Simulation summary

formula  symmetry  method  lattice constant a [Å]  lattice constant c [Å]  density [g/cm³]  mean distance to the nearest neighbour [Å]
Ba2CoGa  R3m  DFT (r2SCAN)  4.290  26.80  4.704  2.894